{"compound": "reconstructed, unterminated β-Ga2O3(010) slab", "system": "recoil ejection of Ga from the surface, kick 50° from the outward normal at a random open azimuth to the Ga atom, which has 4 Ga-O bonds to the surface and lies 0.29 Å below the highest atom, 1.37 nm² cell at 0 K, one trajectory after a recoil of 20.55 eV", "method": "r2SCAN molecular dynamics", "m(Ga) within the atomic spheres at t = 97.96 fs [μB]": 0.00, "m(Ga) within the atomic spheres at t = 117.53 fs [μB]": 0.03, "m(Ga) within the atomic spheres at t = 139.33 fs [μB]": 0.08}